First-principles data

H scission step AlH₃(N(CH₃)₃)* → AlH₂(N(CH₃)₃)* + H* on the (111) facet of Ir was studied in RPBE//rev-vdW-DF2 (remark: this method puts whole depositions too far uphill), where its ΔrE for separately adsorbed species equals -0.10 eV.
Cd-substituted polar orthorhombic Hf₀.₅Zr₀.₅O₂ with Cd on 3.12% of cation sites and 1.56% of the O sites vacant to compensate it (stress-free, Zr₁₆Hf₁₅CdO₆₃ SQS supercell, one configuration) was studied in DFT (PBEsol), where its mean static relative permittivity at constant strain equals 24.2, its εa at fixed strain (static, long axis) equals 21.3, its low-frequency dielectric constant along [010], clamped cell equals 26.1 and its polar-axis (c) static dielectric constant, strain-clamped equals 25.2.
A lead atom occupying a tin lattice site in rutile SnO₂ (space group P4₂/mnm) was studied in HSE06 hybrid DFT, where its nearest-neighbour Pb–O distance, charge state 0 equals 2.12 Å and its Pb dopant offset from the lattice site at q = 0 equals 0.00 Å.
An ordered monolayer of the phosphonic acid C2H7O3P (R-PO(OH)2 → RPO3H* + ½ H2, R = ethyl) on (111) face of bare copper (Γ = 4.55 molecules nm⁻², 1/cell) was studied in optB88-vdW on rev-vdW-DF2 geometries (remark: not checked against measurements), where its monolayer formation energy per molecule from the uncoated substrate and the vapor (negative values favorable) equals -1.66 eV.
the reaction Me-amd* → CH3NC(CH3)NCH2* + H* on Rh(111) (Me-amd: N,N'-dimethylacetamidinate) was studied in optB88-vdW//rev-vdW-DF2 (remark: the same calculation in rev-vdW-DF2 missed its lab check), where its activation energy from the adsorbed reactant equals 0.59 eV.
an SnS-type monolayer of SnS (at +4% strain along the armchair axis with the other axis held, uniform polarization reversal at fixed lattice) was studied in r2SCAN meta-GGA (remark: not checked against measurements), where its energy barrier ΔE for ferroelectric switching equals 258.50 meV per 4-atom cell.
A complex of substitutional gold and hydrogen at an interstitial site in Si (total magnetic moment 1 μB for q = +1 and 2 μB for q = 0) was studied in DD-r2SCAN (remark: the spin is unsure), where its trap level Et − Ev (0/1+) equals 0.20 eV and its trap depth Ec − Et (0/1+) equals 0.95 eV.
Mo-substituted SnO₂ (P42/mnm, 2.08% of the Sn sublattice, dopant concentration 5.7×10²⁰ cm⁻³) (neutral dopants on a regular lattice, r2SCAN cell of the dopant-free crystal, SOC off) was studied in TASK on r2SCAN geometries (remark: not checked against measurements), where its ΔEV on doping (host-core aligned) equals 0.002 eV, its spectral weight PKm(k) of the valence band edge state equals 100 %, its VBM weight on Mo equals 0.0 %, its VB edge exchange splitting (minority spin minus majority spin) equals -0.001 eV, its ΔEC on doping (host-core aligned) equals 0.072 eV and its remaining spectral weight at the bottom of the conduction band equals 98 %.
the gas-phase reaction Mg(OEt)2 → Mg(OEt) + OEt was studied in a collision-limit estimate on ωB97M(2)//PBE0-D3(BJ) (remark: not checked against measurements), where its log10 of the upper-bound first-order rate constant (s⁻¹) in the high-pressure limit at 200 °C equals -22.8, its log10 of the upper-bound first-order rate constant (s⁻¹) in the high-pressure limit at 300 °C equals -15.5 and its log10 of the upper-bound first-order rate constant (s⁻¹) in the high-pressure limit at 400 °C equals -10.3.
a parallel BN bilayer along the Ab Bc → Ab Ca sliding path (under 8 GPa of vertical compressive stress, atomic planes lettered upward, capitals mark anions) was studied in DFT-LDA (remark: not checked against measurements), where its in-plane lattice constant held at the single-layer value equals 2.489 Å, its change in the vacuum-to-vacuum electric potential difference, top minus bottom equals -737.6 mV, its 2D switchable OOP polarization (half the absolute change in dipole moment per area) equals 3.265 pC/m, its potential energy barrier for sliding one layer over the other equals 14.93 meV per unit cell, its areal sliding energy barrier equals 2.782 meV/Å² and its maximum interlayer shear stress equals 961 MPa.
the oxidation by H₂O₂ in water of the Si–Ge bond in SiGe under native oxide (modeled as a Si(OSiH₃)(GeH₃)₂-GeH₃ cluster) (3 extra explicit H2O, [etchant] = 1 M, multistep oxidation pathway) was studied in ωB97M-V/SMD//B3LYP-D4 (remark: this method missed its lab check; ωB97M-V's barriers for Ge and SiGe are far above those from measured etch rates), where its ΔE‡_elec(gas) contribution to ΔG‡ (25 °C) equals 21.3 kJ/mol, its continuum solvation contribution to the Gibbs energy of activation at 25 °C equals 24.5 kJ/mol, its ZPE contribution to ΔG‡ at 25 °C equals -0.9 kJ/mol, its thermal enthalpy contribution to the Gibbs free energy of activation at 25 °C equals -3.9 kJ/mol and its entropy correction (-TΔS) to the Gibbs activation energy at 25 °C equals 62.6 kJ/mol.
A complex of the carbon vacancy and hydrogen at an interstitial site in 4H-SiC (space group P6₃mc) (charge-state-specific ground-state geometry) was studied in HSE06 hybrid DFT (remark: it may have changed its form; not checked against measurements), where its Fermi level above EV at which the stable charge state changes between +1 and 0, with -2% biaxial strain in the (001) plane equals 2.048 eV and its Fermi level above EV at which the stable charge state changes between +1 and 0, with +2% biaxial strain in the (001) plane equals 2.015 eV.